We ran transition-state theory on r²SCAN+rVV10 on N,N-dimethylaniline adsorbed on amorphous SiO2 with 4.1 OH/nm² (1.45 nm² cell) (remark: not checked against measurements; one patch of a glass that a learned potential made; the slab has a lower form) and found that its activation energy for molecular desorption from the Arrhenius equation at 250 °C is 0.98 eV, its log10 of the pre-exponential factor for molecular desorption in s⁻¹ at 250 °C is 17.6, its common logarithm of k_des in s⁻¹ for the molecularly adsorbed species leaving intact at 150 °C is 5.9, its common logarithm of k_des in s⁻¹ for the molecularly adsorbed species leaving intact at 250 °C is 8.1, its common logarithm of k_des in s⁻¹ for the molecularly adsorbed species leaving intact at 350 °C is 9.6 and its common logarithm of k_des in s⁻¹ for the molecularly adsorbed species leaving intact at 450 °C is 10.7.
We ran transition-state theory on rev-vdW-DF2//r²SCAN+rVV10 on bis(cyclopentadienyl)dihydridomolybdenum adsorbed on a full inhibitor layer of (dimethylamino)trimethylsilane (bound by SiMe3(NMe2) + H* → SiC3H9* + C2H7N; 2.7 per nm²), less one molecule per cell, on amorphous Al2O3 with 7.2 OH/nm² (1.11 nm² cell) (remark: not checked against measurements; one patch of a glass that a learned potential made; the slab has a lower form; with estimated vibrations) and found that its activation energy for molecular desorption from the Arrhenius equation at 250 °C is 0.66 eV, its common logarithm of k_des in s⁻¹ for the molecularly adsorbed species leaving intact at 150 °C is 9.1, its common logarithm of k_des in s⁻¹ for the molecularly adsorbed species leaving intact at 250 °C is 10.7 and its common logarithm of k_des in s⁻¹ for the molecularly adsorbed species leaving intact at 350 °C is 11.7.
When methanethiol adsorbed on amorphous HfO2 with 6.7 OH/nm² (1.19 nm² cell) is calculated with transition-state theory on r²SCAN+rVV10 (remark: not checked against measurements; one patch of a glass that a learned potential made), the activation energy for molecular desorption from the Arrhenius equation at 250 °C is 0.75 eV, the log10 of the pre-exponential factor for molecular desorption in s⁻¹ at 250 °C is 16.4, the common logarithm of k_des in s⁻¹ for the molecularly adsorbed species leaving intact at 150 °C is 7.5, the common logarithm of k_des in s⁻¹ for the molecularly adsorbed species leaving intact at 250 °C is 9.2, the common logarithm of k_des in s⁻¹ for the molecularly adsorbed species leaving intact at 350 °C is 10.3 and the common logarithm of k_des in s⁻¹ for the molecularly adsorbed species leaving intact at 450 °C is 11.1.
When SiH3(NSi2H6) adsorbed on bare W(110) (1.13 nm² cell) is calculated with transition-state theory on optB88-vdW//r²SCAN+rVV10 (remark: not checked against measurements), the activation energy for molecular desorption from the Arrhenius equation at 250 °C is 5.49 eV, the common logarithm of k_des in s⁻¹ for the molecularly adsorbed species leaving intact at 150 °C is -43.9, the common logarithm of k_des in s⁻¹ for the molecularly adsorbed species leaving intact at 250 °C is -31.4, the common logarithm of k_des in s⁻¹ for the molecularly adsorbed species leaving intact at 350 °C is -22.9 and the common logarithm of k_des in s⁻¹ for the molecularly adsorbed species leaving intact at 450 °C is -16.8.